DFT results

Task: estimate the PBE0 result for Ba2PO4I in Pbcm.
Answer: PBE0 band gap 6.00 eV